Within DD-RSH-CAM, a Pt interstitial defect in zinc-blende ZnTe is found to have a dNN(Pt–Te) at q = +2 of 2.76 Å, a dNN(Pt–Zn) at q = +1 of 2.60 Å, a dNN(Pt–Zn) at q = 0 of 2.52 Å and a dNN(Pt–Zn) at q = -2 of 2.44 Å.